Calculated properties

Task: estimate the r2SCAN result for PuP (Fm-3m).
Answer: net spin moment 2.5 μB/atom
When it is measured, the saturation moment per atom is 0.385 μB (NaCl type, extrapolated to 0 K).

Q: What does r2SCAN give for PuLa$_3$O$_4$Cl$_4$ (Pmm2, #25)?
A: The net spin moment is 0.4 μB/atom.